Relaxed structures from a DFT study of these cases:
- an O vacancy with added H and F near the interface of Si4O5N2 on Si(001)
- an O vacancy near the interface of Si4O5N2 on Si(001)

They can include metastable forms and reference structures, such as a clean host or a free molecule. Learned potentials proposed many of the starting structures, and made any amorphous part.

A periodic cell (FH7N22O53Si154, charge +1, net moment 1 μB), relaxed in r2SCAN:
237
Lattice="11.5491 0 0 0 11.5491 0 -0.5436 -0.5228 28.8671" pbc="T T T"
O 10.912 7.298 0.171
O 0.397 11.34 0.304
O 3.307 11.319 0.335
Si 10.302 11.411 0.496
Si 2.195 3.545 0.645
Si 9.295 3.839 0.593
O 5.149 6.014 0.601
Si 4.948 11.243 0.636
Si 4.57 7.525 0.664
Si 5.202 3.274 0.832
Si 9.467 7.441 1.012
Si 2.269 7.583 1.019
Si 1.846 11.342 1.124
Si 9.558 1.778 1.817
O 5.544 8.059 1.859
Si 5.469 5.226 2.044
Si 1.785 5.515 2.012
Si 9.547 9.575 1.961
Si 5.485 1.448 2.143
Si 1.833 1.82 2.232
Si 9.367 5.514 2.244
Si 5.53 9.653 2.297
Si 1.817 9.416 2.386
Si 7.582 1.712 3.269
Si 11.35 1.85 3.414
Si 7.38 5.602 3.427
Si 11.4 5.551 3.425
Si 7.614 9.647 3.394
Si 3.638 5.551 3.501
Si 11.334 9.45 3.515
Si 3.693 1.717 3.632
Si 3.685 9.561 3.749
Si 7.492 3.644 4.736
Si 7.492 7.606 4.708
Si 7.579 -0.073 4.825
Si 11.352 7.49 4.808
Si 11.358 11.441 4.788
Si 3.692 3.68 4.913
Si 11.375 3.697 4.857
Si 3.692 7.502 4.871
Si 3.638 11.444 5.06
Si 9.405 7.522 6.131
Si 9.472 -0.113 6.199
Si 1.74 3.678 6.235
Si 5.637 3.669 6.212
Si 9.412 3.697 6.159
Si 1.73 7.526 6.184
Si 5.633 7.548 6.183
Si 5.657 11.423 6.231
Si 1.662 11.43 6.26
Si 9.415 5.623 7.539
Si 1.705 9.464 7.534
Si 9.442 9.463 7.506
Si 1.718 1.78 7.614
Si 5.623 1.772 7.597
Si 9.451 1.795 7.568
Si 1.74 5.622 7.576
Si 5.644 5.62 7.551
Si 5.613 9.469 7.551
Si 3.675 1.757 8.921
Si 7.537 1.777 8.944
Si 3.693 5.629 8.913
Si 7.53 5.624 8.948
Si 11.35 5.629 8.923
Si 3.645 9.485 8.868
Si 7.537 9.464 8.905
Si 11.353 9.473 8.9
Si 11.358 1.781 8.958
Si -0.181 -0.168 10.297
Si 3.658 -0.172 10.269
Si 7.526 -0.165 10.276
Si -0.181 3.699 10.294
Si 3.684 3.68 10.265
Si 7.526 3.696 10.298
Si -0.18 7.579 10.275
Si 3.657 7.588 10.255
Si 7.528 7.561 10.294
Si 5.582 -0.168 11.617
Si 9.438 -0.162 11.648
Si 1.763 3.663 11.632
Si 5.592 3.694 11.644
Si 9.449 3.668 11.643
Si 5.572 7.639 11.621
Si 9.465 7.589 11.643
Si 1.759 -0.18 11.665
Si 1.743 7.556 11.655
Si 9.512 5.624 12.913
Si 5.52 5.689 12.898
Si 1.74 1.748 13.032
Si 5.589 1.731 12.981
Si 9.418 1.745 13.021
Si 1.751 5.585 12.972
Si 9.42 9.501 13.05
Si 1.799 9.463 13.07
Si 5.637 9.536 13.074
Si 7.517 5.786 14.068
Si -0.154 5.466 14.34
Si -0.21 1.681 14.384
Si 7.48 1.722 14.379
Si 3.693 1.772 14.37
Si 3.644 5.666 14.362
Si -0.18 9.434 14.356
Si 3.74 9.477 14.475
Si 7.548 9.624 14.515
Si 7.314 3.857 15.286
Si -0.139 7.437 15.584
Si 7.522 7.559 15.618
Si 3.675 3.721 15.723
Si -0.225 -0.238 15.791
Si 3.735 -0.101 15.803
Si 11.206 3.546 15.808
Si 3.78 7.525 15.851
Si 7.615 -0.014 16.052
Si 9.026 3.861 16.77
Si 5.63 4.436 16.832
Si 9.473 7.106 16.816
Si 1.728 7.75 16.933
Si 1.725 -0.052 17.036
H 1.726 1.671 17.003
Si 1.72 3.312 16.975
Si 5.778 6.797 16.975
Si 5.577 -0.029 17.299
H 1.635 9.223 17.347
N 9.268 5.435 17.411
Si 9.662 -0.053 17.487
O 8.292 2.757 17.801
O 5.35 10.098 18.156
N 5.642 1.334 18.442
O 6.037 3.944 18.375
O 10.243 1.121 18.515
O 6.26 6.955 18.535
N 9.809 7.617 18.461
O 9.483 10.216 18.47
Si 6.894 2.585 18.633
O 1.978 3.615 18.551
Si 9.686 5.976 18.963
Si 1.828 -0.07 19.435
O 3.338 8.689 19.448
O 11.09 5.341 19.453
Si 9.385 8.926 19.456
Si 4.42 9.924 19.493
N 3.553 -0.116 19.592
Si 4.542 1.298 19.816
Si 7.126 7.036 19.912
Si 10.838 1.341 20.031
N 1.028 1.468 19.959
N 7.789 8.64 20.013
O 7.403 2.292 20.127
Si 1.927 3 20.073
N 8.468 5.894 20.134
N 1.171 10.034 20.202
O 1.3 7.063 20.476
Si 2.055 8.532 20.463
N 3.482 2.49 20.604
O 7.541 -0.334 20.803
Si 0.422 5.668 20.778
O 10.331 9.06 20.816
O 5.389 9.664 20.756
O 10.526 0.029 20.904
O 10.146 2.535 20.883
O 1.339 4.285 20.953
H 6.128 6.817 20.959
Si 6.99 9.714 21.065
Si 7.056 1.154 21.254
Si -0.185 10.254 21.261
N 5.372 1.125 21.359
Si 9.012 5.635 21.747
F 2.632 8.643 21.925
N 10.759 5.869 22.019
H 2.917 0.475 22.102
Si 3.89 1.573 22.107
Si 9.266 2.664 22.275
O 8.63 4.146 22.25
O 8.02 1.626 22.458
O 8.094 6.697 22.552
O 7.273 9.252 22.599
O 0.401 10.457 22.759
Si 7.215 7.801 23.334
O 5.633 7.402 23.389
O 10.211 2.412 23.549
O 3.956 2.025 23.665
Si 10.973 6.168 23.72
H 1.253 4.715 23.766
O 10.814 7.754 24.06
Si 0.987 10.914 24.235
H 7.075 4.376 24.339
N 0.868 5.468 24.322
O 2.51 -0.069 24.381
O 9.65 5.544 24.445
O 3.23 8.067 24.397
Si 4.708 7.492 24.72
O 0.084 0.592 24.76
Si 3.581 1.026 24.943
N 7.84 7.743 24.926
Si 10.472 1.683 24.973
N 7.118 4.943 25.175
N 0.881 9.483 25.155
Si 8.391 6.078 25.325
Si 10.903 8.756 25.344
O 4.912 0.255 25.441
O 4.605 6.004 25.394
O 9.791 9.923 25.418
O 9.179 0.924 25.584
Si 2.198 8.502 25.582
N 5.385 8.604 25.843
O 10.916 2.835 25.998
Si 1.352 5.551 25.985
Si 7.064 8.821 26.049
N 7.272 10.542 26.031
O 3.028 1.948 26.146
Si 5.743 5.128 26.18
Si 8.897 11.017 26.237
O 1.797 7.08 26.253
O 2.481 4.468 26.402
Si 5.936 -0.093 26.671
O 10.862 7.914 26.717
O 2.963 9.385 26.687
N 5.105 3.656 26.802
Si 3.407 3.285 27.023
N 0.011 5.262 27.029
N 8.874 6.14 26.95
Si 4.46 9.093 27.192
O 6.497 1.285 27.314
Si -0.402 3.631 27.376
O 6.299 6.019 27.43
Si 10.459 6.513 27.436
O 7.469 8.369 27.562
O 9.237 11.018 27.827
Si 6.09 2.741 27.936
N 5.11 10.528 27.901
Si 7.631 6.781 27.956
O 0.736 2.818 28.177
O 4.383 7.878 28.237
O 9.925 3.628 28.401
O 7.453 3.431 28.467
H 1.204 7.32 28.536
N 3.197 2.979 28.738

A periodic cell (FH7N22O53Si154, charge +2), relaxed in r2SCAN:
237
Lattice="11.5491 0 0 0 11.5491 0 -0.5436 -0.5228 28.8671" pbc="T T T"
O 10.906 7.304 0.17
O 0.387 11.345 0.327
O 3.304 11.329 0.364
Si 10.289 11.423 0.485
Si 2.189 3.544 0.622
Si 9.287 3.851 0.58
O 5.148 6.016 0.608
Si 4.951 11.26 0.621
Si 4.577 7.531 0.656
Si 5.195 3.275 0.809
Si 9.459 7.445 0.996
Si 2.272 7.579 1.008
Si 1.838 11.346 1.13
Si 9.549 1.79 1.823
O 5.556 8.072 1.847
Si 5.466 5.225 2.044
Si 1.784 5.515 2.023
Si 9.532 9.577 1.963
Si 5.49 1.462 2.149
Si 1.823 1.834 2.244
Si 9.363 5.523 2.244
Si 5.529 9.656 2.305
Si 1.807 9.401 2.39
Si 7.582 1.716 3.275
Si 11.342 1.856 3.414
Si 11.395 5.546 3.423
Si 7.38 5.597 3.43
Si 7.61 9.652 3.404
Si 3.636 5.538 3.503
Si 11.321 9.458 3.509
Si 3.691 1.717 3.625
Si 3.672 9.554 3.746
Si 7.492 3.645 4.748
Si 7.491 7.606 4.714
Si 7.579 -0.07 4.835
Si 11.354 7.491 4.811
Si 11.358 11.44 4.795
Si 3.691 3.675 4.928
Si 11.37 3.7 4.87
Si 3.694 7.492 4.879
Si 3.639 11.435 5.06
Si 9.403 7.526 6.132
Si 9.472 -0.111 6.202
Si 1.739 3.672 6.241
Si 5.638 3.66 6.222
Si 9.41 3.692 6.17
Si 1.73 7.527 6.184
Si 5.634 7.548 6.187
Si 5.654 11.422 6.23
Si 1.662 11.43 6.259
Si 9.419 5.623 7.539
Si 1.715 9.464 7.539
Si 9.447 9.468 7.508
Si 1.723 1.774 7.621
Si 5.621 1.761 7.606
Si 9.455 1.787 7.578
Si 1.742 5.62 7.577
Si 5.639 5.618 7.554
Si 5.614 9.473 7.555
Si 3.676 1.745 8.931
Si 7.538 1.745 8.947
Si 3.694 5.628 8.915
Si 7.532 5.624 8.943
Si 11.351 5.629 8.921
Si 3.651 9.487 8.876
Si 7.539 9.477 8.903
Si 11.356 9.476 8.899
Si 11.362 1.77 8.962
Si -0.169 -0.174 10.305
Si 3.662 -0.176 10.288
Si 7.53 -0.176 10.315
Si -0.171 3.693 10.286
Si 3.681 3.676 10.261
Si 7.526 3.675 10.267
Si -0.168 7.577 10.267
Si 3.662 7.586 10.254
Si 7.533 7.573 10.273
Si 9.442 3.64 11.611
Si 1.766 3.658 11.636
Si 5.604 3.674 11.62
Si 9.465 7.601 11.622
Si 5.588 7.651 11.608
Si 1.76 -0.183 11.687
Si 5.574 -0.18 11.659
Si 9.462 -0.174 11.676
Si 1.75 7.555 11.655
Si 9.493 5.611 12.834
Si 5.547 5.682 12.834
Si 1.745 1.748 13.044
Si 5.571 1.745 13.001
Si 9.449 1.747 13.032
Si 1.761 5.586 12.961
Si 1.807 9.452 13.081
Si 5.615 9.509 13.112
Si 9.459 9.479 13.077
Si 7.529 5.78 14.043
Si -0.209 5.45 14.261
Si 3.712 5.655 14.299
Si -0.188 1.694 14.431
Si 7.493 1.723 14.371
Si 3.675 1.784 14.415
Si -0.144 9.403 14.415
Si 3.71 9.447 14.534
Si 7.56 9.622 14.514
Si 7.336 3.858 15.27
Si -0.089 7.358 15.574
Si 7.541 7.552 15.595
Si 3.642 3.768 15.712
Si -0.182 -0.244 15.805
Si 3.713 -0.109 15.817
Si -0.263 3.6 15.809
Si 3.743 7.45 15.866
Si 7.625 -0.009 16.042
Si 9.07 3.867 16.753
Si 5.634 4.438 16.793
Si 9.503 7.094 16.799
Si 1.739 6.73 16.908
Si 1.73 4.289 17.02
Si 5.785 6.793 16.95
Si 1.731 0.146 17.061
H 1.709 1.644 17.053
Si 5.576 -0.021 17.287
N 9.284 5.436 17.411
Si 9.686 -0.035 17.482
O 8.306 2.763 17.764
O 5.356 10.111 18.147
H 1.534 7.322 18.242
O 6.051 3.952 18.335
N 5.652 1.347 18.416
N 9.802 7.636 18.438
O 10.249 1.141 18.507
O 1.999 3.689 18.525
O 6.274 6.957 18.506
O 9.473 10.235 18.454
Si 6.907 2.594 18.603
Si 9.695 6 18.961
Si 1.829 -0.043 19.416
O 3.326 8.723 19.431
Si 9.381 8.945 19.438
O 11.115 5.404 19.453
Si 4.416 9.948 19.482
N 3.56 -0.09 19.583
Si 4.542 1.327 19.789
Si 7.126 7.05 19.891
Si 10.855 1.375 20.021
N 1.036 1.512 19.956
Si 1.933 3.049 20.024
N 7.786 8.653 19.998
O 7.416 2.304 20.098
N 8.474 5.913 20.128
N 1.175 10.064 20.208
Si 2.071 8.577 20.484
N 3.489 2.528 20.567
O 1.312 7.107 20.578
O 5.386 9.677 20.744
O 7.538 -0.32 20.792
Si 0.435 5.701 20.799
O 10.324 9.088 20.798
O 10.532 0.063 20.896
O 10.144 2.566 20.868
H 6.127 6.828 20.937
O 1.343 4.316 20.951
Si 6.985 9.729 21.049
Si 7.054 1.172 21.23
Si -0.19 10.279 21.245
N 5.372 1.158 21.337
Si 9.008 5.646 21.74
F 2.696 8.725 21.925
N 10.751 5.88 22.024
H 2.903 0.522 22.079
Si 3.885 1.611 22.072
O 8.623 4.16 22.25
Si 9.262 2.679 22.255
O 8.018 1.641 22.438
O 8.088 6.698 22.559
O 7.269 9.261 22.586
O 0.375 10.462 22.759
Si 7.208 7.814 23.318
O 5.625 7.414 23.385
O 10.204 2.421 23.537
O 3.956 2.042 23.645
H 1.277 4.755 23.749
Si 10.965 6.175 23.718
O 10.805 7.76 24.07
Si 0.976 10.926 24.22
H 7.068 4.392 24.333
N 0.863 5.478 24.323
O 2.501 -0.059 24.365
O 3.218 8.08 24.399
O 9.652 5.548 24.459
Si 4.698 7.507 24.708
O 0.078 0.602 24.765
Si 3.573 1.04 24.91
N 7.83 7.754 24.921
Si 10.463 1.694 24.955
N 7.112 4.953 25.173
N 0.873 9.5 25.156
Si 8.385 6.091 25.314
Si 10.898 8.768 25.342
O 4.899 0.268 25.435
O 4.595 6.021 25.394
O 9.781 9.932 25.422
O 9.17 0.94 25.581
Si 2.186 8.516 25.581
N 5.376 8.618 25.838
O 10.901 2.845 25.991
Si 1.346 5.567 25.979
Si 7.058 8.832 26.039
N 7.265 10.554 26.031
O 3.023 1.96 26.127
Si 5.736 5.144 26.169
Si 8.89 11.032 26.224
O 1.789 7.094 26.261
O 2.474 4.485 26.414
Si 5.928 -0.08 26.652
O 10.855 7.934 26.726
O 2.95 9.393 26.697
N 5.098 3.67 26.796
N 8.864 6.152 26.947
Si 3.401 3.291 26.997
N 0.004 5.275 27.029
Si 4.451 9.104 27.181
O 6.492 1.293 27.308
Si -0.414 3.644 27.358
O 6.286 6.025 27.433
Si 10.45 6.527 27.426
O 7.455 8.382 27.56
O 9.232 11.036 27.824
Si 6.085 2.751 27.913
Si 7.619 6.794 27.942
N 5.1 10.542 27.896
O 0.72 2.826 28.171
O 4.381 7.896 28.241
O 9.921 3.637 28.402
O 7.44 3.44 28.471
H 1.198 7.316 28.529
N 3.189 2.975 28.727

A periodic cell (FH7N22O53Si154), relaxed in r2SCAN:
237
Lattice="11.5491 0 0 0 11.5491 0 -0.5436 -0.5228 28.8671" pbc="T T T"
O 10.895 7.32 0.17
O 0.385 11.35 0.296
O 3.298 11.327 0.328
Si 10.29 11.428 0.493
Si 2.184 3.56 0.634
Si 9.283 3.862 0.596
O 5.148 6.028 0.594
Si 4.941 11.26 0.63
Si 4.566 7.538 0.654
Si 5.194 3.294 0.823
Si 9.45 7.458 1.011
Si 2.266 7.586 1.017
Si 1.836 11.35 1.118
Si 9.554 1.794 1.813
O 5.554 8.076 1.834
Si 5.463 5.24 2.042
Si 1.779 5.52 2.015
Si 9.54 9.589 1.961
Si 5.482 1.466 2.132
Si 1.828 1.83 2.22
Si 9.353 5.53 2.247
Si 5.529 9.666 2.288
Si 1.812 9.421 2.377
Si 7.578 1.718 3.266
Si 11.349 1.855 3.409
Si 7.371 5.607 3.435
Si 11.393 5.553 3.425
Si 7.609 9.652 3.395
Si 3.636 5.552 3.503
Si 11.332 9.45 3.509
Si 3.689 1.723 3.623
Si 3.683 9.56 3.738
Si 7.493 3.643 4.741
Si 7.491 7.61 4.714
Si 7.58 -0.069 4.823
Si 11.353 7.491 4.807
Si 11.364 11.44 4.777
Si 3.697 3.678 4.916
Si 11.376 3.696 4.859
Si 3.694 7.505 4.871
Si 3.641 11.444 5.047
Si 9.408 7.517 6.133
Si 1.744 3.671 6.237
Si 5.642 3.657 6.223
Si 9.415 3.687 6.166
Si 1.733 7.521 6.184
Si 5.634 7.545 6.188
Si 1.668 11.423 6.25
Si 5.655 11.417 6.224
Si 9.482 11.429 6.188
Si 9.424 5.616 7.541
Si 1.714 9.461 7.531
Si 9.455 9.461 7.503
Si 1.728 1.766 7.612
Si 5.633 1.751 7.605
Si 9.464 1.774 7.568
Si 1.748 5.616 7.578
Si 5.652 5.613 7.557
Si 5.618 9.469 7.552
Si 3.681 1.733 8.925
Si 7.555 1.73 8.947
Si 3.701 5.617 8.918
Si 11.36 5.616 8.928
Si 3.651 9.477 8.871
Si 7.55 9.463 8.897
Si 11.366 9.464 8.901
Si 11.372 1.759 8.96
Si 7.542 5.611 8.952
Si -0.163 -0.187 10.31
Si -0.163 3.677 10.292
Si 3.691 3.659 10.261
Si 7.549 3.655 10.272
Si -0.16 7.569 10.277
Si 3.669 7.579 10.258
Si 7.549 7.566 10.281
Si 7.548 11.347 10.315
Si 3.666 11.357 10.286
Si 5.586 -0.206 11.645
Si 1.777 3.639 11.639
Si 5.621 3.642 11.607
Si 9.46 3.628 11.627
Si 5.598 7.638 11.605
Si 9.48 7.589 11.637
Si 1.769 -0.202 11.691
Si 9.476 -0.201 11.69
Si 1.761 7.536 11.666
Si 5.581 5.653 12.809
Si 9.522 5.602 12.857
Si 5.591 1.708 12.988
Si 9.453 1.725 13.04
Si 1.777 5.562 12.976
Si 1.752 1.727 13.052
Si 1.809 9.435 13.097
Si 5.624 9.495 13.12
Si 9.484 9.457 13.113
Si 7.544 5.761 14.029
Si -0.183 5.446 14.291
Si 3.757 5.602 14.267
Si -0.186 1.658 14.426
Si 3.704 1.728 14.393
Si 7.495 1.708 14.369
Si -0.115 9.364 14.468
Si 3.717 9.421 14.541
Si 7.567 9.617 14.522
Si 7.36 3.844 15.271
Si 7.555 7.535 15.58
Si 3.699 3.703 15.68
Si -0.044 7.324 15.669
Si -0.178 -0.259 15.837
Si 3.711 -0.136 15.839
Si -0.266 3.559 15.802
Si 3.784 7.395 15.825
Si 7.62 -0.009 16.06
Si 9.085 3.861 16.748
Si 5.656 4.426 16.785
Si 9.496 7.092 16.797
Si 1.766 4.167 16.931
Si 1.847 6.546 16.868
Si 5.807 6.775 16.933
H 1.737 1.658 17.046
Si 1.73 0.16 17.087
Si 5.569 -0.012 17.307
N 9.263 5.433 17.419
Si 9.675 -0.016 17.489
O 8.321 2.76 17.777
O 5.327 10.146 18.209
O 6.07 3.967 18.345
H 2.009 6.71 18.328
N 5.652 1.373 18.428
N 9.697 7.649 18.449
F 0.848 8.662 18.351
O 10.255 1.148 18.534
O 2.022 3.699 18.498
O 6.265 6.977 18.503
O 9.422 10.27 18.48
Si 6.92 2.607 18.604
Si 9.639 6.014 18.959
O 11.082 5.464 19.448
O 3.233 8.805 19.424
Si 9.337 8.976 19.445
Si 1.815 0.078 19.457
Si 4.349 10.002 19.517
N 3.543 -0.011 19.617
Si 1.635 8.643 19.74
Si 4.54 1.392 19.795
Si 7.098 7.067 19.894
Si 10.836 1.431 20.044
N 1.015 1.61 19.995
Si 1.933 3.137 20.015
N 7.751 8.674 20.04
O 7.421 2.317 20.106
N 8.436 5.917 20.144
N 1.189 10.221 20.317
N 3.483 2.601 20.578
O 1.225 7.259 20.559
O 7.482 -0.303 20.818
Si 0.407 5.796 20.773
O 10.336 9.148 20.774
O 5.315 9.683 20.781
O 10.119 2.631 20.877
O 1.363 4.441 20.914
H 6.093 6.84 20.933
O 10.506 0.143 20.962
Si 6.923 9.747 21.07
Si 7.037 1.203 21.243
Si -0.213 10.354 21.29
N 5.357 1.222 21.353
Si 8.99 5.675 21.748
N 10.735 5.926 22.021
H 2.875 0.597 22.086
Si 3.868 1.676 22.078
Si 9.246 2.712 22.271
O 8.61 4.196 22.286
O 8.005 1.67 22.45
O 8.076 6.74 22.557
O 7.218 9.294 22.611
O 0.315 10.506 22.818
Si 7.188 7.839 23.327
O 5.608 7.419 23.381
O 10.193 2.436 23.547
O 3.942 2.088 23.657
H 1.254 4.772 23.738
Si 10.954 6.207 23.717
O 10.806 7.791 24.076
H 7.058 4.421 24.327
N 0.848 5.497 24.315
O 3.203 8.119 24.349
Si 0.952 10.972 24.259
O 2.483 -0.019 24.365
O 9.637 5.584 24.452
Si 4.679 7.527 24.702
O 0.072 0.65 24.823
Si 3.563 1.074 24.917
N 7.816 7.78 24.922
Si 10.438 1.728 24.98
N 7.096 4.985 25.165
N 0.863 9.532 25.171
Si 8.372 6.119 25.318
O 4.886 0.288 25.425
O 4.574 6.044 25.39
Si 10.889 8.796 25.353
O 9.771 9.958 25.422
O 9.146 0.959 25.585
Si 2.18 8.541 25.561
N 5.36 8.634 25.829
O 10.854 2.89 26.006
Si 1.337 5.585 25.974
Si 7.04 8.853 26.042
N 7.248 10.573 26.025
O 3.014 1.985 26.135
Si 5.721 5.167 26.169
O 1.791 7.114 26.227
Si 8.872 11.049 26.236
O 2.467 4.504 26.401
Si 5.908 -0.063 26.655
O 10.85 7.957 26.729
O 2.951 9.413 26.669
N 5.09 3.693 26.794
N 8.858 6.18 26.944
Si 3.393 3.316 27.015
N -0.001 5.304 27.024
Si 4.443 9.118 27.184
O 6.47 1.315 27.297
Si -0.42 3.675 27.379
O 6.281 6.052 27.422
Si 10.443 6.55 27.433
O 7.439 8.401 27.558
O 9.216 -0.504 27.827
Si 6.078 2.773 27.924
N 5.093 10.553 27.889
Si 7.613 6.814 27.952
O 0.726 2.852 28.16
O 4.358 7.898 28.224
O 7.454 3.446 28.449
O 9.927 3.683 28.428
H 1.203 7.312 28.53
N 3.187 3 28.728

A periodic cell (FH7N22O53Si154), relaxed in r2SCAN:
237
Lattice="11.5491 0 0 0 11.5491 0 -0.5436 -0.5228 28.8671" pbc="T T T"
O 10.902 7.306 0.171
O 0.39 11.348 0.295
O 3.301 11.325 0.324
Si 10.295 11.422 0.49
Si 2.19 3.552 0.636
Si 9.289 3.85 0.587
O 5.144 6.022 0.592
Si 4.943 11.253 0.625
Si 4.566 7.533 0.653
Si 5.197 3.284 0.822
Si 9.456 7.452 1.009
Si 2.265 7.586 1.012
Si 1.84 11.349 1.115
Si 9.555 1.788 1.811
O 5.549 8.07 1.838
Si 5.463 5.234 2.037
Si 1.782 5.519 2.01
Si 9.542 9.585 1.957
Si 5.483 1.457 2.132
Si 1.829 1.827 2.222
Si 9.359 5.522 2.24
Si 5.528 9.662 2.285
Si 1.811 9.421 2.374
Si 7.579 1.718 3.262
Si 11.348 1.856 3.407
Si 7.374 5.607 3.425
Si 11.395 5.555 3.422
Si 7.609 9.652 3.389
Si 3.636 5.555 3.499
Si 11.331 9.454 3.508
Si 3.689 1.723 3.622
Si 3.681 9.563 3.735
Si 7.49 3.646 4.734
Si 7.489 7.611 4.707
Si 7.577 -0.068 4.818
Si 11.35 7.496 4.806
Si 11.359 11.445 4.779
Si 3.692 3.682 4.91
Si 11.373 3.7 4.855
Si 3.691 7.509 4.867
Si 3.635 11.446 5.045
Si 9.402 7.527 6.132
Si 9.474 -0.111 6.189
Si 1.741 3.678 6.233
Si 5.637 3.667 6.213
Si 9.41 3.696 6.16
Si 1.73 7.53 6.181
Si 5.631 7.553 6.182
Si 1.663 11.432 6.249
Si 5.651 11.423 6.218
Si 5.645 5.622 7.548
Si 9.415 5.625 7.537
Si 1.707 9.471 7.53
Si 5.612 9.478 7.548
Si 9.443 9.473 7.505
Si 1.722 1.777 7.609
Si 5.622 1.762 7.591
Si 9.452 1.788 7.567
Si 1.742 5.625 7.573
Si 3.678 1.749 8.919
Si 7.535 1.752 8.939
Si 3.696 5.629 8.911
Si 7.53 5.624 8.946
Si 11.352 5.628 8.921
Si 3.646 9.492 8.868
Si 7.536 9.482 8.902
Si 11.356 9.479 8.898
Si 11.363 1.774 8.955
Si -0.174 -0.168 10.306
Si 3.661 -0.173 10.281
Si 7.525 -0.169 10.313
Si -0.175 3.692 10.288
Si 3.685 3.674 10.257
Si 7.522 3.674 10.272
Si -0.172 7.582 10.268
Si 3.661 7.592 10.25
Si 7.531 7.577 10.276
Si 9.438 3.638 11.611
Si 1.771 3.654 11.63
Si 5.599 3.677 11.627
Si 9.464 7.601 11.624
Si 5.584 7.655 11.607
Si 1.765 -0.177 11.681
Si 5.57 -0.17 11.658
Si 9.457 -0.164 11.676
Si 1.749 7.554 11.651
Si 9.482 5.607 12.835
Si 5.546 5.689 12.843
Si 5.57 1.747 13.012
Si 9.448 1.752 13.046
Si 1.759 5.58 12.959
Si 1.748 1.75 13.051
Si 1.807 9.457 13.075
Si 5.618 9.517 13.112
Si 9.452 9.488 13.072
Si 7.523 5.778 14.043
Si -0.214 5.429 14.243
Si 3.703 5.655 14.302
Si -0.181 1.692 14.432
Si 7.49 1.728 14.376
Si 3.677 1.786 14.426
Si -0.147 9.415 14.395
Si 3.713 9.454 14.528
Si 7.561 9.624 14.516
Si 7.345 3.861 15.285
Si -0.119 7.358 15.521
Si 7.546 7.549 15.598
Si 3.637 3.775 15.73
Si -0.176 -0.247 15.812
Si 3.722 -0.111 15.829
Si -0.263 3.593 15.822
Si 3.752 7.461 15.865
Si 7.631 -0.007 16.049
Si 9.08 3.867 16.754
Si 5.635 4.437 16.798
Si 1.715 6.755 16.844
Si 9.506 7.089 16.791
Si 5.793 6.789 16.948
Si 1.721 4.297 17.03
Si 1.738 0.137 17.068
H 1.723 1.636 17.079
Si 5.589 -0.028 17.293
N 9.307 5.433 17.424
Si 9.689 -0.033 17.474
O 8.315 2.765 17.778
F 1.417 7.522 18.233
O 5.382 10.112 18.175
O 6.053 3.954 18.348
N 5.664 1.347 18.424
N 9.801 7.641 18.43
O 10.257 1.139 18.513
O 1.99 3.709 18.547
O 6.287 6.963 18.508
O 9.482 10.244 18.463
Si 6.915 2.599 18.606
Si 9.721 6.01 18.963
Si 1.843 -0.064 19.422
Si 9.397 8.948 19.431
O 11.145 5.437 19.476
O 3.379 8.711 19.502
Si 4.44 9.948 19.508
N 3.575 -0.092 19.595
Si 4.551 1.327 19.789
Si 7.145 7.056 19.885
Si 10.867 1.364 20.021
N 1.047 1.502 19.963
Si 1.931 3.042 20.033
N 7.802 8.66 20.003
O 7.421 2.313 20.107
N 8.493 5.921 20.129
N 1.213 10.052 20.239
N 3.494 2.527 20.571
Si 2.131 8.559 20.583
O 1.362 7.076 20.731
O 7.561 -0.31 20.801
Si 0.453 5.697 20.837
O 10.341 9.081 20.793
O 5.411 9.702 20.781
O 10.551 0.052 20.9
O 10.151 2.553 20.875
H 6.149 6.832 20.934
O 1.335 4.289 20.981
Si 7.013 9.737 21.057
Si 7.062 1.178 21.233
Si -0.167 10.268 21.241
N 5.381 1.162 21.342
Si 9.011 5.642 21.741
H 2.7 8.716 21.925
N 10.744 5.862 22.042
H 2.918 0.513 22.083
Si 3.891 1.61 22.072
O 8.618 4.155 22.244
Si 9.266 2.678 22.257
O 8.021 1.643 22.448
O 8.09 6.691 22.564
O 7.302 9.265 22.595
O 0.383 10.452 22.766
Si 7.22 7.816 23.32
O 5.63 7.43 23.374
O 10.204 2.429 23.544
O 3.952 2.047 23.643
Si 10.959 6.166 23.728
H 1.253 4.729 23.757
O 10.806 7.754 24.077
Si 0.973 10.93 24.224
H 7.072 4.39 24.336
N 0.859 5.469 24.323
O 2.498 -0.052 24.366
O 3.22 8.095 24.358
O 9.645 5.544 24.469
Si 4.7 7.515 24.698
O 0.075 0.607 24.763
Si 3.574 1.047 24.913
N 7.83 7.755 24.923
Si 10.461 1.7 24.963
N 7.106 4.958 25.171
N 0.872 9.5 25.153
Si 8.38 6.093 25.324
Si 10.897 8.768 25.347
O 4.9 0.27 25.425
O 4.595 6.028 25.378
O 9.782 9.933 25.421
O 9.17 0.939 25.581
Si 2.191 8.518 25.561
N 5.374 8.621 25.829
O 10.903 2.85 25.995
Si 1.346 5.564 25.978
Si 7.054 8.836 26.038
N 7.262 10.557 26.022
O 3.024 1.967 26.126
Si 5.73 5.149 26.169
O 1.8 7.094 26.232
Si 8.888 11.031 26.231
O 2.477 4.486 26.405
Si 5.923 -0.078 26.654
O 10.86 7.934 26.728
O 2.958 9.396 26.666
N 5.096 3.676 26.793
Si 3.401 3.296 27.012
N 0.005 5.28 27.026
N 8.864 6.161 26.951
Si 4.452 9.106 27.18
O 6.483 1.301 27.298
Si -0.409 3.647 27.369
O 6.287 6.038 27.42
Si 10.45 6.529 27.434
O 7.45 8.387 27.556
O 9.224 11.031 27.823
Si 6.083 2.757 27.924
N 5.1 10.542 27.887
Si 7.618 6.8 27.953
O 0.73 2.833 28.168
O 4.369 7.889 28.223
O 9.921 3.646 28.399
O 7.45 3.441 28.455
H 1.202 7.316 28.527
N 3.191 2.984 28.726
